[DD-PBE0 on HSE06 geometries] magnesium oxide, Ga on the Mg site neighboring a H interstitial, charge -1, spin 1/2, about C3v symmetry, nucleus: Mg with 6 O at 1.94 to 2.13 Å, 4.21 Å from the atom with the most spin, mean of 3 alike (remark: this charge is never the stable one; the isotropic part lacks core polarization): isotropic part of the ²⁵Mg hyperfine tensor = -2.53 MHz, anisotropic ²⁵Mg hyperfine coupling constant b (A∥ = a + 2b) = -0.15 MHz